PBEsol run on SnGe2C3 (Cc) finished: lattice constant a = 5.776 angstrom, length of lattice vector b = 10.02 angstrom, cell length c = 5.764 angstrom
PBE run on tetragonal aluminium phosphide (AlP) (I-4m2), under -0.8% of biaxial strain in the (001) plane finished: lattice constant a = 3.866 angstrom, cell length c = 5.545 angstrom
PBEsol run on orthorhombic HfO8Zr3 (Pmm2) finished: lattice constant a = 3.580 angstrom, length of lattice vector b = 7.159 angstrom, cell length c = 5.169 angstrom
PBE+D3(BJ) run on hexagonal zirconium trichloride (ZrCl3) (P63/mcm), vanadium incorporated on the Zr sublattice, 1 in 6 finished: lattice constant a = 6.277 angstrom, cell length c = 5.987 angstrom, ⟨d⟩ from the doped site to its 6 NNs = 2.456 angstrom, relative change in volume per atom = -1.118 %
PBE run on PdBiSb (P-1) finished: lattice constant a = 4.230 angstrom, length of lattice vector b = 5.587 angstrom, cell length c = 6.804 angstrom, theoretical density = 9.719 g/cm^3, average nearest-neighbor distance ⟨dNN⟩ = 2.806 angstrom, minimum interatomic distance = 2.761 angstrom
PBEsol run on cubic GeMn3 (Pm-3m) finished: lattice constant a = 3.594 angstrom
PBE run on trigonal CdO2Zn (P3m1), Fe_Zn (site 2 of 3), 1 in 9 finished: lattice constant a = 3.423 angstrom, cell length c = 17.24 angstrom, ⟨d⟩ from the doped site to its 4 NNs = 1.952 angstrom, relative change in volume per atom = 0.337 %
PBE run on 8H-ZnS (P63mc), Te substituting for S (site 3 of 4), 1 in 24 finished: lattice constant a = 3.870 angstrom, cell length c = 25.31 angstrom, ⟨d⟩ from the doped site to its 4 NNs = 2.589 angstrom, relative change in volume per atom = 1.734 %